Calculated properties

At the r²SCAN+rVV10 level, C$_{13}$H$_{11}$N$_{3}$O$_{5}$ (P2$_{1}$, monoclinic) shows a mean atoms-in-molecules (AIM) basin volume for C of 9.0 Å3, a mean atoms-in-molecules (AIM) basin volume for H of 5.8 Å3, a mean atoms-in-molecules (AIM) basin volume for O of 15.7 Å3 and a mean atoms-in-molecules (AIM) basin volume for N of 11.5 Å3.
At the r²SCAN+U level, O1 Ti1 (P$\bar{6}$2m, hexagonal) shows a mean atoms-in-molecules (AIM) basin volume for Ti of 10.8 Å3 and a mean atoms-in-molecules (AIM) basin volume for O of 10.2 Å3.
According to r²SCAN, Ca3Sn5 (Cmcm) has a mean atoms-in-molecules (AIM) basin volume for Ca of 15.5 Å3 and a mean atoms-in-molecules (AIM) basin volume for Sn of 36.0 Å3.
According to r²SCAN+rVV10, C14H8CuN6O2 (P-1) has a mean atoms-in-molecules (AIM) basin volume for Cu of 10.8 Å3, a mean atoms-in-molecules (AIM) basin volume for C of 9.6 Å3, a mean atoms-in-molecules (AIM) basin volume for O of 14.8 Å3, a mean atoms-in-molecules (AIM) basin volume for N of 14.8 Å3 and a mean atoms-in-molecules (AIM) basin volume for H of 5.9 Å3.
At the r²SCAN level, Sc4Co3Al16 (P4/mmm) shows a mean atoms-in-molecules (AIM) basin volume for Sc of 11.7 Å3, a mean atoms-in-molecules (AIM) basin volume for Co of 30.2 Å3 and a mean atoms-in-molecules (AIM) basin volume for Al of 14.7 Å3.
According to r²SCAN+U, F5 Fe6 O7 (C2, monoclinic) has a mean atoms-in-molecules (AIM) basin volume for Fe of 7.6 Å3, a mean atoms-in-molecules (AIM) basin volume for O of 12.9 Å3 and a mean atoms-in-molecules (AIM) basin volume for F of 12.1 Å3.
According to r²SCAN, Cu3P11 (Cm) has a mean atoms-in-molecules (AIM) basin volume for Cu of 14.7 Å3 and a mean atoms-in-molecules (AIM) basin volume for P of 18.9 Å3.
At the r²SCAN level, SrZn4 (Cmcm) shows a mean atoms-in-molecules (AIM) basin volume for Sr of 19.3 Å3 and a mean atoms-in-molecules (AIM) basin volume for Zn of 20.2 Å3.
At the r²SCAN level, Na5 O6 Tc1 (C2/m, monoclinic) shows a mean atoms-in-molecules (AIM) basin volume for Na of 7.9 Å3, a mean atoms-in-molecules (AIM) basin volume for Tc of 8.5 Å3 and a mean atoms-in-molecules (AIM) basin volume for O of 15.5 Å3.
According to r²SCAN+rVV10, C16H17NO4 (P21) has a mean atoms-in-molecules (AIM) basin volume for C of 9.3 Å3, a mean atoms-in-molecules (AIM) basin volume for H of 6.0 Å3, a mean atoms-in-molecules (AIM) basin volume for O of 15.8 Å3 and a mean atoms-in-molecules (AIM) basin volume for N of 12.9 Å3.
According to r²SCAN+rVV10, Cl6 Hg3 Te2 U1 (P2$_{1}$/c, monoclinic) has a mean atoms-in-molecules (AIM) basin volume for Hg of 26.6 Å3, a mean atoms-in-molecules (AIM) basin volume for U of 18.9 Å3, a mean atoms-in-molecules (AIM) basin volume for Te of 35.4 Å3 and a mean atoms-in-molecules (AIM) basin volume for Cl of 31.8 Å3.
According to r²SCAN, Ba2Pd4PtSb3 (P-4m2) has a mean atoms-in-molecules (AIM) basin volume for Ba of 25.3 Å3, a mean atoms-in-molecules (AIM) basin volume for Pd of 21.4 Å3, a mean atoms-in-molecules (AIM) basin volume for Pt of 24.0 Å3 and a mean atoms-in-molecules (AIM) basin volume for Sb of 25.2 Å3.
At the r²SCAN+rVV10 level, Au1 La1 O1 Se1 (P2$_{1}$, monoclinic) shows a mean atoms-in-molecules (AIM) basin volume for La of 19.5 Å3, a mean atoms-in-molecules (AIM) basin volume for Au of 25.4 Å3, a mean atoms-in-molecules (AIM) basin volume for O of 13.7 Å3 and a mean atoms-in-molecules (AIM) basin volume for Se of 29.1 Å3.
According to r²SCAN, Ag1 Pt15 Zn4 (P4/mmm, tetragonal) has a mean atoms-in-molecules (AIM) basin volume for Pt of 16.5 Å3, a mean atoms-in-molecules (AIM) basin volume for Ag of 13.3 Å3 and a mean atoms-in-molecules (AIM) basin volume for Zn of 9.7 Å3.
According to r²SCAN, La1 Mg1 Pt1 (P$\bar{6}$2m, hexagonal) has a mean atoms-in-molecules (AIM) basin volume for La of 23.2 Å3, a mean atoms-in-molecules (AIM) basin volume for Mg of 8.2 Å3 and a mean atoms-in-molecules (AIM) basin volume for Pt of 39.1 Å3.
According to r²SCAN, L21 Cu$_{2}$TiAl has a mean atoms-in-molecules (AIM) basin volume for Cu of 17.2 Å3, a mean atoms-in-molecules (AIM) basin volume for Ti of 10.1 Å3 and a mean atoms-in-molecules (AIM) basin volume for Al of 8.9 Å3.